Computed values

MACE-MPA-0 (machine-learned potential) predicts that SrPbTi2O6 (Imm2) (+3% uniaxial deformation along [001]) has an average volume per atom of 13.0 Å3/atom.
MACE-MPA-0 (machine-learned potential) gives ordered Zr0.2Ti0.8N (I4/m) an average volume per atom of 10.2 Å3/atom.
GGA-PBE predicts that PtCo3SiGe3 (Pm) has an average volume per atom of 13.8 Å3/atom.
PET-OMat-S (machine-learned potential) gives ordered Zr0.5Hf0.5N (P4/mmm) an average volume per atom of 11.9 Å3/atom.
PBE+D3(BJ) predicts that NbWZr2Se8 (P3m1) (pressure: 6 GPa) has an average volume per atom of 20.3 Å3/atom.
PET-OMAD-S (machine-learned potential) predicts that ordered BaZr0.5Ti0.5O3 (Fm-3m) has an average volume per atom of 13.5 Å3/atom.
MACE-MPA-0 (machine-learned potential) gives K2NbBiO6 (Fm-3m) an average volume per atom of 14.4 Å3/atom.
PET-MAD-S 1.6 (machine-learned potential) gives WMoN2 (Pmm2) an average volume per atom of 10.1 Å3/atom.